HSE06 ΔSCF on r2SCAN+rVV10 geometries run on clean (100)-oriented MgO surface, surface Mg atom (bonded to 5 O, and to N of the adsorbate; 0.1 Å above the adsorbate-free surface's top heavy atom; one of 2 alike) beside intact adsorbed N2H4, adsorbed at a surface density of 0.71 × 10¹⁴ per cm² (remark: its calibration, in a metal, may not carry over) finished: binding energy E_b of the magnesium 2p3/2 level with respect to the vacuum level of the surface without adsorbates (calibrated to one measured line) = 53.82 eV